Simulation summary

Rb2Ba6Sb5HO [I4/mcm] by r²SCAN -> E_form -1.3 eV/atom
Bi2CuFeO6 [R3] by r2SCAN+U+rVV10 -> volume 12 Å³/atom
wolframite-type ScTaO4 [P2/c] by r2SCANh -> magnetic moment per atom 0.0 μB per atom
α-Sn by r²SCAN -> elastic shear modulus 25 GPa, modulus of elasticity in tension 63 GPa [experiment: Sn (I41/amd): shear modulus = 19 GPa (single crystal), Young's modulus = 49.9 GPa (cast)]
NdMg2FeO6 [Pc], (10-1) surface by r2SCAN+U -> surface energy σ 1.3 J/m^2
Co3Pt [Pm-3m] by r²SCAN -> density 12.65 g/cm³, energy relative to competing phases 33 meV atom⁻¹, crystal binding energy relative to isolated atoms 5.05 eV/atom, Fermi-level density of states 0.61 per eV per atom
YAlTe3 [Cmc2_1] by r2SCAN+rVV10 -> elastic shear modulus 13 GPa, modulus of elasticity in tension 33 GPa
Sr4FeIrO8 [Cmmm], (010) surface by r²SCAN -> VBM depth below vacuum 3.0 eV
Sc3Sn [P6_3/mmc], (0001) surface by r²SCAN -> surface energy σ 1.2 J/m^2
HfTiO4 [P2_12_12] by r²SCAN -> magnetic moment per atom 0.0 μB per atom
Cu2ZnGeTeS3 [P1] by r2SCAN+rVV10 -> magnetic moment per atom 0.0 μB per atom
AgTaF6 [P4_2/mcm] by r2SCAN+rVV10 -> E_form -3.0 eV/atom